{"compound": "Pt₂Cu₃Al₅", "space_group": "P4/mmm", "system": "uniaxial [110] strain of +2.4%", "method": "r²SCAN-L", "density of states within about 0.2 eV of the Fermi energy [states/eV per atom]": 0.275}
{"compound": "PbCd₄S₅", "space_group": "I4/mmm", "method": "N12", "density of states within about 0.2 eV of the Fermi energy [states/eV per atom]": 0.066}
{"compound": "PuMn₂", "space_group": "Fd3̄m", "method": "DFT (PBEsol)", "density of states within about 0.2 eV of the Fermi energy [states/eV per atom]": 2.876}
{"compound": "Sn₂Te₃", "space_group": "R3̄m", "system": "+3.6% biaxial strain parallel to (0001)", "method": "TM", "density of states within about 0.2 eV of the Fermi energy [states/eV per atom]": 0.515}
{"compound": "CoPtPdNi5", "space_group": "P4/mmm", "method": "DFT-LDA", "density of states within about 0.2 eV of the Fermi energy [states/eV per atom]": 1.389, "electron spin polarization in an energy window around EF [%]": -67.25, "highest spin magnetic moment among all atomic sites [μB]": 1.857}
{"compound": "ordered Zr₀.₅Ti₀.₅Se₂", "space_group": "P2/m", "system": "uniaxial [010] strain of -2%", "method": "vdW-DF3-opt2", "density of states within about 0.2 eV of the Fermi energy [states/eV per atom]": 0.226, "E(ε) − E(0) [meV atom⁻¹]": 3.116, "σ (uniaxial, tension positive) [GPa]": -2.092}
{"compound": "Ni₅AlAs", "space_group": "P4/mmm", "method": "LAK", "density of states within about 0.2 eV of the Fermi energy [states/eV per atom]": 0.204}
{"compound": "Sc₂TiN₃", "space_group": "P3̄m1", "method": "v2-sregTM", "density of states within about 0.2 eV of the Fermi energy [states/eV per atom]": 0.230}